| crystal | case | method | remark | result |
|---|---|---|---|---|
| Cl substituting for Sc at the Σ3 (112)[1-10] symmetric tilt grain boundary in L12 Al3Sc | most stable site, one solute atom per 1.64 nm² | DFT-r2SCAN | - | shortest Cl-Al distance from the solute 2.63 Å; shortest Cl-Sc distance from the solute 2.69 Å; Bader charge of the Cl solute -0.99 e; Voronoi volume of the Cl solute 19.8 Å³ |
| Cl substituting for Al at the coincidence interface of Al3Sc(111) with N-terminated WC-type TaN(0001) | most stable site, one solute atom per 0.87 nm², matched at 1:4 surface cells, rotated by 0°, TaN strained by -1.6% and -1.6% | DFT-r2SCAN | an idealized interface, with no sites tried inside the TaN | shortest Cl-Al distance from the solute 2.47 Å; shortest Cl-Sc distance from the solute 2.47 Å; shortest Cl-N distance from the solute 2.71 Å; Bader charge of the Cl solute -1.03 e; Voronoi volume of the Cl solute 15.4 Å³ |